r2SCAN+rVV10 run on Sn2 V1 in P6_222, hexagonal finished: magnetic moment per atom = 0.3 Bohr magnetons per atom